r²SCAN gives the (001) surface plane of LaPdAl₄ [#63] (outermost layer a half-occupied layer of Al, subsurface Al and LaPdAl) an outer atoms move out from slab middle (Al) of -0.47 Å.
r²SCAN with HSE06 band edges predicts that interstitial Mg in Mg2NbN3 [C2/c] (in the growth that favours it most) (remark: further charges may be stable) has a formation energy with Fermi level at valence band top (charge +2) of -0.83 eV.